Computed values

Q: What does DFT-r2SCAN give for Ba2GaO3 (No. 4)?
A: The magnetic moment is 0.00 μB/atom.

Task: estimate the DFT-r2SCAN result for SrSiB2O6 (No. 1).
Answer: magnetic moment 0.00 μB/atom